Simulation summary

1. β-Ga2O3 (C2/m) with 8.33% P occupancy of the Ga sublattice (N_P = 3.2×10²¹ cm⁻³), periodic array of neutral dopants, site beside 4 O, at the undoped r2SCAN lattice, lowest competing form, site symmetry m: r2SCAN (remark: not checked against measurements) energy relative to the preferred form with site symmetry m 0.16 eV, ⟨d_NN⟩ around P 1.865 Å, length of the shortest bond to phosphorus 1.581 Å, longest P nearest-neighbor bond length 2.503 Å, P offset from the regular lattice position 0.07 Å
2. MgZnO2 (Pmc21) with Ge replacing 6.25% of the Zn atoms, i.e. 1.3×10²¹ Ge atoms per cm³, ordered alloy, periodic array of neutral dopants, at the undoped r2SCAN lattice, lowest competing form, site symmetry 1: r2SCAN (remark: not checked against measurements) energy relative to the preferred form with site symmetry m 0.19 eV, ⟨d_NN⟩ around Ge 2.159 Å, length of the shortest bond to germanium 1.935 Å, longest Ge nearest-neighbor bond length 2.809 Å, Ge offset from the regular lattice position 0.11 Å
3. C-substituted InAlP2 (P-4m2, 12.5% of the Al sublattice, dopant concentration 1.4×10²¹ cm⁻³), ordered alloy, periodic array of neutral dopants, at the undoped r2SCAN lattice, a competing form, site symmetry -42m: r2SCAN (remark: not checked against measurements) energy relative to the preferred form with site symmetry m 0.15 eV, ⟨d_NN⟩ around C 2.044 Å, C offset from the regular lattice position 0.00 Å, total moment μ_tot per dopant 0.87 μB